Calculations on tetragonal platinum(II) sulfide with PBEsol yield a bulk modulus B of 149 GPa.

With MS-PBEl, we obtain for NiIrW2 [P4/mmm] (on the lattice of W2IrRh) a density of states N(E) averaged over approximately EF ± 0.2 eV of 0.866 states/eV per atom and a mean magnitude of the group velocity on the Fermi surface of 3.906 10⁵ m/s.

With PET-OMAD-S+D3(BJ) (machine-learned potential), we obtain for In4MgAs4Se [R3m] an atomic volume of 27.1 Å^3/atom.

With PBEsol, we obtain for Al2Cu2SeSTe2 [C2] (-1.5% uniaxial strain along [010]) (remark: doubtful) an ε∞ (isotropic average) of 9.194 and a n_avg (long-wavelength limit, mean over directions) of 3.032.

With r²SCAN+D3(BJ), we obtain for HfSnSe4 [P2/m] (on the lattice of HfTiSe4) (remark: without LO-TO splitting) a highest Γ-point phonon frequency of 257 cm⁻¹.

Calculations on ZnLiHf [P-6m2] with PBEsol (remark: without LO-TO splitting) yield a highest Γ-point phonon frequency of 433 cm⁻¹.

With LDA, we obtain for NaNO3 (sodium nitrate) [R32] a formation energy from the elements of -1.29 eV per atom. As measured, NaNO3 (R-3c) has a formation enthalpy of -467.9 kJ/mol (298 K).

With HSE12s, we obtain for Al4RhLaSi2 [P4/mmm] (remark: doubtful: the k-mesh, or the interpolation on it, may be too coarse) a density of states N(E) averaged over approximately EF ± 0.2 eV of 0.216 states/eV per atom.

With PET-MAD-S 1.6 (machine-learned potential), we obtain for AgLaMgY [F-43m] a bulk modulus B of 44 GPa.

With PBEsol, we obtain for Pb2SiGe3 [Cm] (at 4 GPa) (remark: without LO-TO splitting) a highest Γ-point phonon frequency of 394 cm⁻¹.

With rev-vdW-DF2, we obtain for CdMgO2 [R-3m] (+1% biaxial strain in the (0001) plane) an atomic volume of 11.5 Å^3/atom.

With TM, we obtain for Ni2In-type magnesium stannide a formation energy from the elements of -0.09 eV per atom. When Mg2Sn (calcium fluoride structure, Fm-3m) is measured, the formation enthalpy is -78 kJ/mol.